DFT results

Formula	Space group	Method	E_f [eV per atom]
ZnPtSi	No. 216	r2SCAN+rVV10	-0.44